First-principles data

When thermal ALD of Ru on Ru(0001) from Ru(acac)2(CO)2, then HCOOH (doses: 10 Pa for 2 s then 100 Pa for 10 s, with 5 s purges, acac: acetylacetonate) is calculated with a mean-field microkinetic model on r2SCAN+rVV10//rev-vdW-DF2 (worse than guessing on published processes) (remark: this model missed its lab check; the model has no sink for the precursor's carbon, so any that stays limits growth; self-limited growth, with solid C favoured), the net Ru growth per cycle (300 °C) is 0.32 atoms/nm².